- Si(100)-(2×1), with one OH and one H on each dimer, and every OH on the same side of the row, reaction O-H* + MoO2Cl2 → O-MoO2Cl* + HCl (first ligand exchange), 1.18 nm² cell: transition-state theory on RPBE//r2SCAN+rVV10 (remark: r2SCAN+rVV10 missed its lab check on barriers) log10 of the rate of crossing the barrier in s⁻¹ (from the gas at 1 Torr, per free site, 100 °C) -13.2, log10 of the rate of crossing the barrier in s⁻¹ (from the gas at 1 Torr, per free site, 200 °C) -10.5, log10 of the rate of crossing the barrier in s⁻¹ (from the gas at 1 Torr, per free site, 300 °C) -8.6, log10 of the rate of crossing the barrier in s⁻¹ (from the gas at 1 Torr, per free site, 400 °C) -7.3
- H-covered (0001) surface of GaN, reaction AlCl3(g) + H* → AlCl2* + HCl(g) (exchange with a surface group; the molecule's Cl atom bonds to the surface group's H atom, and the rest of the molecule stays on the surface) at a surface Ga atom, 75% H coverage of the top-layer atoms, lateral cell area 1.05 nm²: transition-state theory on r2SCAN+rVV10 (remark: not checked against measurements; the products lie above the transition state) log10 of the rate of crossing the barrier in s⁻¹ (from the gas at 1 Torr, per free site, 700 °C) 4.1, log10 of the rate of crossing the barrier in s⁻¹ (from the gas at 1 Torr, per free site, 900 °C) 3.7, log10 of the rate of crossing the barrier in s⁻¹ (from the gas at 1 Torr, per free site, 1100 °C) 3.3, log10 of the rate constant of crossing the barrier in s⁻¹ (from an intermediate, 700 °C) 6.2, log10 of the rate constant of crossing the barrier in s⁻¹ (from an intermediate, 900 °C) 7.4, log10 of the rate constant of crossing the barrier in s⁻¹ (from an intermediate, 1100 °C) 8.2